Calculated properties

GGA-PBEsol predicts that Bi1 O4 Sc1 (P2/c) has a Debye temperature from elastic constants of 431.1 K.

GGA-PBEsol predicts that BeZn5Se6 (P3m1) has a Debye temperature from elastic constants of 287.3 K.

GGA-PBEsol predicts that Ga3 Sr1 (R-3m) has a Debye temperature from elastic constants of 227.8 K.

GGA-PBEsol gives In1 S2 Y1 (P63/mmc) a Debye temperature from elastic constants of 275.6 K.

LDA gives Cu1 Ir1 (P4/nmm) a Debye temperature from elastic constants of 386.3 K.

MACE-MPA-0 (machine-learned potential) predicts that As3 Bi5 Sb1 Se3 (Cm) (remark: doubtful: it relaxed to a cell whose proportions differ from the given one's by over 8%) has a Debye temperature from elastic constants of 127.7 K.

GGA-PBEsol gives Cd3 S1 Se1 Te1 (P3m1) a Debye temperature from elastic constants of 234.0 K.

GGA-PBEsol predicts that Ru1 Sc2 Sn1 (P4/mmm) has a Debye temperature from elastic constants of 290.4 K.

GGA-PBEsol predicts that NbWMo2 (F-43m) has a Debye temperature from elastic constants of 410.6 K.

GGA-PBEsol predicts that F8 Hg3 Sr1 (Pm-3m) has a Debye temperature from elastic constants of 195.9 K.

PET-OMat-S+D3(BJ) (machine-learned potential) gives K2HgBr3Cl (Cm) a Debye temperature from elastic constants of 145.2 K.

GGA-PBEsol predicts that Au1 Ca1 O2 (C2/m) has a Debye temperature from elastic constants of 307.2 K.

HSE06 predicts that YZnGa2 (P4/mmm) has a Debye temperature from elastic constants of 366.1 K.

GGA-PBEsol predicts that B4 Ir2 Ta1 (Immm) has a Debye temperature from elastic constants of 507.0 K.

GGA-PBEsol predicts that Pb1 S2 Se2 Zn3 (Cmm2) has a Debye temperature from elastic constants of 166.3 K.

GGA-PBEsol predicts that As1 Bi4 Ga3 In2 (Imm2) has a Debye temperature from elastic constants of 166.9 K.

HSE03 gives Ag1 Sn2 Te3 (Immm) a Debye temperature from elastic constants of 178.2 K.

GGA-PBEsol predicts that Ir5Tl (Cmmm) has a Debye temperature from elastic constants of 317.2 K.

GGA-PBEsol gives Al1 W2 (P-3m1) a Debye temperature from elastic constants of 354.9 K.

GGA-PBEsol gives PtSi2 (Pnnm) a Debye temperature from elastic constants of 377.8 K.

GGA-PBEsol predicts that Ag2 Ba1 Sn1 (R-3m) has a Debye temperature from elastic constants of 189.8 K.

HSE06 predicts that Ta2Ru2RhCo3 (C2/m) has a Debye temperature from elastic constants of 477.5 K.

PBEsol+D3 gives BaSe2S (P-421m) a Debye temperature from elastic constants of 232.2 K.

GGA-PBEsol predicts that Ni3 Ta4 (P6/mmm) has a Debye temperature from elastic constants of 395.9 K.

GGA-PBEsol gives Mo1 Pd1 Ti2 (P4/mmm) a Debye temperature from elastic constants of 343.2 K.

GGA-PBEsol gives Ba1 Cd2 O2 S2 Sr1 (P3m1) a Debye temperature from elastic constants of 252.4 K.

vdW-DF2 predicts that Ba1 O8 Pd1 V2 (P-3) has a Debye temperature from elastic constants of 343.3 K.

GGA-PBEsol gives TiSiP2 (Pm) a Debye temperature from elastic constants of 640.0 K.

HSE06 predicts that Ba4 Bi1 O1 Sb1 (I4mm) has a Debye temperature from elastic constants of 185.2 K.

GGA-PBEsol gives Lu1 Na1 Te2 (R-3m) a Debye temperature from elastic constants of 192.8 K.

HSE06 gives Pd2 Rh1 Sc1 (P4/mmm) a Debye temperature from elastic constants of 357.9 K.

HSE06 gives Al2 In1 N4 Sc1 (C2/m) a Debye temperature from elastic constants of 801.7 K.